We ran DFT-r2SCAN on RbPbGaF6 (P312) and found that its ab-plane effective electron mass is 1.5 mₑ and its me* along c is 0.82 mₑ.

We ran DFT-r2SCAN on RaReH9 (P63/mmc) and found that its ab-plane effective electron mass is 2.1 mₑ and its me* along c is 0.81 mₑ.

We ran DFT-r2SCAN on CsMnIO6 (P312) and found that its ab-plane effective electron mass is 1.9 mₑ and its me* along c is 22 mₑ.

We ran DFT-r2SCAN on YCu3Te3 (Pnnm) and found that its me* along c is 0.43 mₑ, its effective electron mass in the b direction is 0.56 mₑ and its me*[100] is 0.64 mₑ.